Calculations on one impact of a neutral 15 eV Ar atom on Si0.5Ge0.5(100)-(2×1), with one Cl on each dimer atom (incident along the normal, on a line that passes 0.53 Å from Cl 2.0 Å above the top and 1.22 Å from Ge at the top, slab at 0 K, depths below the host's highest atom, negative above it) with r²SCAN molecular dynamics (remark: one trajectory, not a mean) yield a kinetic energy (KE) of the bombarding particle after 1.3 fs of 15.01 eV, a kinetic energy (KE) of the bombarding particle after 8.9 fs of 14.94 eV, a kinetic energy (KE) of the bombarding particle after 16.6 fs of 14.08 eV, a kinetic energy (KE) of the bombarding particle after 25 fs of 9.02 eV, a kinetic energy (KE) of the bombarding particle after 29.2 fs of 5.08 eV and a kinetic energy (KE) of the bombarding particle after 41.7 fs of 2.10 eV. Calculations on an extra He atom in amorphous Ta4N5 (in one cell, at the most stable site, with nearby atoms N 2.44, N 2.44, N 2.47, N 2.49, N 2.51, N 2.51, Ta 2.59, Ta 2.71, Ta 2.76, Ta 3.08, Ta 3.18 Å away, without zero-point energy) with r2SCAN (remark: not checked against measurements; a learned potential made the glass) yield a lowest solution energy per atom vs. He gas of 0.64 eV. Calculations on Sc at one outermost-plane Si site of the Si-terminated C49-TiSi2(021) slab (lattice constants in the order a < c < b) with BEEF-vdW on rescaled rev-vdW-DF2 geometries (remark: the same calculation in rev-vdW-DF2 missed its lab check on pure metals; the real surface would probably be partly covered by its own adatoms) yield a substitution energy of Sc for Si relative to bulk Sc and bulk Si of -0.16 eV and an energy of segregation from the corresponding site 5.4 Å deep to this site (negative if favorable) of -1.25 eV. With ωB97X-D3(BJ), we obtain for the gas-phase TS for protolytic formation of TiCl2I2 from TiCl3I and HI with release of HCl (along the singlet reaction coordinate) an incipient H–Cl bond distance of 1.58 Å and a H–Cl Mayer bond order (forming bond) of 0.40. Calculations on the reaction AlH(CH3)2* → Al(CH3)2* + H* on Al-terminated θ-CuAl2(001) precovered with 2.2 hfac per nm² (1.83 nm² cell, hfac: hexafluoroacetylacetonate) with RPBE//rev-vdW-DF2 (remark: this method puts whole depositions too far uphill; the layer rearranges into a lower form than its reference; the layer has a lower arrangement that the search missed; the search may have missed a lower arrangement of the layer) yield an energy of reaction with all species adsorbed separately of 0.37 eV. With PBEsol + non-self-consistent spin-orbit coupling on rescaled r²SCAN geometries, we obtain for a freestanding 0.17 nm (010) film of PdSi (Pnma) (1 monolayer, 300 K, transport along [001]) (remark: not checked against measurements; as cut, the layer is separate chains rather than a bonded sheet; partly reconstructed from the ideal cut) a ballistic conductance per unit width at E − EF = -0.2 eV of 2.72 G₀/nm, a ballistic conductance per unit width at E − EF = -0.1 eV of 2.57 G₀/nm, a ballistic conductance per unit width at E − EF = +0.1 eV of 1.41 G₀/nm and a ballistic conductance per unit width at E − EF = +0.2 eV of 0.897 G₀/nm. Calculations on reacted Mo(CO)6 (split into C5MoO5 (on Pd) and CO (on Pd)) on bare Pd(111) (coverage 0.95 per nm²) with r²SCAN on r²SCAN+rVV10 geometries (remark: other products may be lower) yield a work function Φ of the adsorbate/substrate system of 5.83 eV. With DD-r²SCAN + one-dimensional multiphonon theory with HSE06 coupling, we obtain for substitutional Rh on the Ga site in zinc-blende GaP (F-43m) (net magnetization 1 μB (q = +1), 0 μB (q = 0)) (remark: the spin is unsure; a lower electronic state was found; the carrier changes its orbital on the way; from an extrapolated curve; such values missed their lab check badly, and real capture can be far faster) a hole-capture cross section of the 0 charge state at 300 K, direct multiphonon process of 3.5e-16 cm². Calculations on a Zn atom (with a share of the trapped electrons; neighbours O at 1.92, 2.08 and 2.21 Å; nearest metal Ga at 2.47 Å; 2.64 Å from the defect) at interstitial H (charge -1; as a hydroxyl; nearest metals Ga at 2.3 Å, Zn at 2.6 Å, In at 2.7 Å, Ga at 2.8 Å and In at 2.8 Å) in amorphous In-Ga-Zn-O (In:Ga:Zn = 3:1:2) with r²SCAN ΔSCF (remark: not checked against measurements; a learned potential made the glass; it may ionize in a larger cell; metals trap two of the electrons, and in HSE06 such forms are almost never as stable as charge +1; without the cell's charged background, about 0.2 eV higher per unit of positive charge) yield a XPS chemical shift ΔEb of the Zn 2p level relative to its mean in the defect-free film of -0.17 eV. Calculations on an O atom (bonded to 2 Al at 1.77 to 1.78 Å and 1 Hf at 2.04 Å; 3.7 Å from the defect's centre; 1.0 Å into the amorphous Al2O3 from the interface) at interstitial H (charge +1; 0.7 Å into the amorphous HfO2 from the interface) in a stack of bilayer of a-HfO2 on top of a-Al2O3 with r²SCAN ΔSCF on HSE06 geometries (remark: atoms' shifts narrowly missed their lab check; one small model of the interface; includes a wider rearrangement of the stack) yield an O 1s chemical shift relative to the same atom in the absence of the defect of 0.10 eV. Calculations on a C atom (bonded to 3 H and Ga, and to Zr of the surface) of intact adsorbed GaMe3 on bare monoclinic ZrO2(-111) (coverage 0.75 per nm²) with r²SCAN ΔSCF on r²SCAN+rVV10 geometries (remark: not checked against measurements) yield a C 1s binding energy shift with respect to C bound to 3 H and one Ga in gaseous trimethylgallium of -1.04 eV, an initial-state term of the C 1s core-level shift versus C with 3 H and Ga neighbours in GaMe3 vapour of 0.34 eV and a ΔEFS(C 1s) vs. C(3 H, Ga) in GaMe3(g) of -1.38 eV. With HSE06 ΔSCF, we obtain for an O atom (bonded to 1 H at 0.98 Å, 2 In at 2.11 to 2.26 Å and 1 Zn at 2.18 Å; bonded to the added H; 6.2 Å into the amorphous In3GaZn2O8 from the interface) at an O vacancy with added 2 H (charge +4; 6.8 Å into the amorphous In3GaZn2O8 from the interface) in a stack of bilayer of a-Al2O3 on top of a-In3GaZn2O8 (remark: atoms' shifts narrowly missed their lab check; one small model of the interface; includes a wider rearrangement of the stack; an unsure alignment; the passivant doesn't stay bonded at the defect; the defect has rebonded away from its first site) an O 1s binding energy shift relative to the average inside the defect-free amorphous In3GaZn2O8 of 2.34 eV. Calculations on Mn interface diffusion at the Cu(111) ∥ Mo(110) CSL interface (CSL-type match of 10:8 surface cells, in-plane rotation 5.3°, Mo strain 0.3% and -1.7%) with PBEsol (remark: the same calculation in r2SCAN missed its lab check; an idealized interface) yield an Arrhenius activation energy for diffusion along [-101], including any point-defect formation term of 1.89 eV, an Arrhenius activation energy for diffusion along [1-21], including any point-defect formation term of 1.89 eV, an activation energy in the easiest direction minus the bulk value of -0.14 eV and an activation energy in the easiest direction minus the bulk value, plus the segregation energy of -0.38 eV. Calculations on the band of the O-H stretch of hydrogen-bonded OH bonded to Hf and Si (mixed with the O-H stretch of hydrogen-bonded OH bonded to Si; one mode per cell) at the reacting site after the step O-HfI3* + H2O → O-HfI2(OH)* + HI (earlier: HfI4 binds at O-H and loses I as HI) on α-cristobalite SiO2(101) surface with 4.9 single silanol groups per nm² (supercell cross-section 1.6 nm²) with PBEsol (remark: such values missed their lab check in r2SCAN+rVV10; the product may have lower forms) yield a harmonic frequency of 3087 cm⁻¹. With r2SCAN, we obtain for Mg on Si's site next to P on C's site in 4H-SiC (P63mc) (4H polytype, charge -1, C3v symmetry, local vibrational mode: the 2nd highest of 5, mostly of atoms other than the defect's Mg) (remark: may lie within the host's longitudinal optical band) a harmonic vibrational frequency of 967 cm⁻¹. Calculations on the elementary step SiH2I2* → SiH2I* + I* on the I-precovered (5.9 per nm²) Si-terminated Mo3Si(110) surface (cell cross-section 1.35 nm^2) with harmonic transition-state theory on optB88-vdW//rev-vdW-DF2 (remark: the same calculation in rev-vdW-DF2 missed its lab check on clean surfaces' barriers; any barrier to entering the layer is left out; only an estimate, as no saddle converged) yield a log10 γ (reaction probability per gas-phase collision with the surface, no blocking by the layer, 300 °C) of -16.0.